compound, symmetry, case, method, mean outward shift of the defect site's first shell of neighbours [Å], largest shift of a host atom [Å]
La3Pt3Bi4, "I-43d, No. 220", "neutral Pt-on-Bi antisite, supercell of 40 atoms", r2SCAN meta-GGA, 0.013, 0.155